Computed values

Br2 H1 K1 (R3̄m); BEEF-vdW; stiffness matrix element C44: 0.08 GPa
Cu1 Ni2 Pt1 Ti4 (P4mm); MACE-MPA-0 (machine-learned potential); stiffness matrix element C44: 69.36 GPa; νH: 0.377